Within r²SCAN, H-segregated Cu(111)/Mo(110) coincidence interface (one impurity atom per 1.11 nm², near-coincidence match of 10:8 surface cells, in-plane rotation 5.3°, misfit accommodated by straining the molybdenum 0.3% and -1.7%) (remark: not checked against measurements; an idealized interface, with no sites tried inside the Mo; the conductor would break within itself first) is found to have a free-surface segregation energy from an interstitial site in bulk Cu (negative if bound) (solute on the Mo fracture surface) of -1.20 eV.